First-principles data

Formula, Symmetry, Method, Result
TiBiSbO6, P312, r²SCAN, cell volume per atom 13.1 A^3/atom
BaRhZn3, C2/m, r²SCAN, bulk resistivity times mean free path along the axis where the product is largest 35.2 ×10⁻¹⁶ Ω m²
CuSbOSe, Pmc2_1, r2SCAN+SOC, hole-band spin splitting 0.00 meV; conduction-band spin splitting 5 meV; conduction band spin splitting parameter αc 0.19 eV Å
CaV(PO4)2, C2/m, r2SCAN+U, magnitude of e²qQ/h at the V site 6.66 MHz; highest nuclear quadrupole resonance frequency of vanadium 1.31 MHz; phosphorus electric field gradient (Vzz) -3.19 ×10²¹ V/m²; EFG asymmetry (P) 0.71
InTiHf2B, P4/mmm, r²SCAN, 5d-projected electron count per Hf site in the occupied bands 3.0; occupied Hf 5d band centre relative to EF -2.36 eV; 3d-projected electron count per Ti site in the occupied bands 2.7; occupied Ti 3d band centre relative to EF -1.69 eV; 5s-projected electron count per In site in the occupied bands 1.1; occupied In 5s band centre relative to EF -6.24 eV
RbTlI2, R-3m, r2SCAN shifted to the HSE06 gap+SOC, refractive index at 589 nm (E ⊥ c) 2.13; index of refraction along c at a wavelength of 589 nm 2.09
WMgEuSrO6, F-43m, HSE, theoretical band-gap energy 1.63 eV
Ru2Sb3P, Pm, r²SCAN, average Bader charge of Ru -0.23 e; average Bader charge of Sb 0.23 e; average Bader charge of P -0.24 e
CeSr2Cs3Se6, C2/m, r2SCAN+rVV10, magnetization M 0.08 μB/atom
BaH2, Pnma, r²SCAN, average Bader charge of Ba 1.43 e; average Bader charge of H -0.72 e
KHS4, P-1, r2SCAN+rVV10, energy above the convex hull 82 meV atom⁻¹; cohesive energy per atom 2.98 eV/atom; theoretical density 1.85 g cm⁻³
Li3Mg5PbSb3, R3m, r2SCAN+rVV10 shifted to the HSE06 gap, static refractive index n(0) 3.21; ε∞ 10.3; n(589 nm) 4.12; Δn(λ → ∞) 0.099; Δn at 589 nm 0.357; threshold energy for direct absorption of 1 per micrometer 1.39 eV
GaCo4Ti, F-43m, r²SCAN, ε1 at 633 nm -4.1; ε2 at 633 nm 28
LaH3S3O12, P6_3, r²SCAN, energy above the convex hull 0.0 meV atom⁻¹; cohesive energy per atom 4.56 eV/atom; theoretical density 3.10 g cm⁻³
AlMn2TiC2, P6_3/mmc, r²SCAN, reflectance (λ = 450 nm) 48 %; reflectance (λ = 550 nm) 54 %; reflectance (λ = 633 nm) 53 %; reflectance (λ = 650 nm) 52 %
LaInIrO6, P-31c, r²SCAN, magnitude of e²qQ/h at the In site 114 MHz; highest nuclear quadrupole resonance frequency of indium 18.9 MHz; oxygen electric field gradient (Vzz) 6.91 ×10²¹ V/m²; EFG asymmetry (O) 0.35; magnitude of e²qQ/h at the O site 4.28 MHz; highest nuclear quadrupole resonance frequency of oxygen 1.25 MHz
Al2LaBa2P4, C2/m, r2SCAN+rVV10, elastic tensor component C44 18.7 GPa; elastic tensor component C55 24.7 GPa; elastic tensor component C66 40.0 GPa; elastic tensor component C15 1.8 GPa; elastic tensor component C25 3.0 GPa; elastic tensor component C35 4.9 GPa
U2Cs2O5F2, C2/m, r2SCAN+U, cell volume per atom 20.5 A^3/atom
Cr2Rb3Cl7, I4/mmm, r2SCAN+U+rVV10, minimum chromium–chlorine bond distance d_min 2.47 angstrom; minimum rubidium–chlorine bond distance d_min 3.24 angstrom
MgZnMn2O6, R3, r2SCAN+U, magnesium electric field gradient (Vzz) 0.40 ×10²¹ V/m²; EFG asymmetry (Mg) 0.00; magnitude of e²qQ/h at the Mg site 1.94 MHz; highest nuclear quadrupole resonance frequency of magnesium 0.582 MHz; zinc electric field gradient (Vzz) 3.26 ×10²¹ V/m²; EFG asymmetry (Zn) 0.00
In3Zn2Ba3, C2/m, r²SCAN, hyperbolic window width 0.00 eV; absorptive part ε2 of the interband dielectric function averaged from 800 to 2500 nm 33
In2IrSm, Cmcm, r²SCAN, elastic tensor component C44 46.6 GPa; elastic tensor component C55 72.2 GPa; elastic tensor component C66 23.1 GPa
τ-boride Ni20Ti3B6, -, r²SCAN, cell volume per atom 9.8 A^3/atom
SrBa2PoO6, R-3, r2SCAN shifted to the HSE06 gap, refractive index at 589 nm (E ⊥ c) 2.00; index of refraction along c at a wavelength of 589 nm 1.98